Calculated properties

Formula; Symmetry; Method; Second-order elastic constant C44 [GPa]; Second-order elastic constant C55 [GPa]; Second-order elastic constant C66 [GPa]
Y4SbP2; #63; r2SCAN+rVV10; 37.3; 45.4; 64.0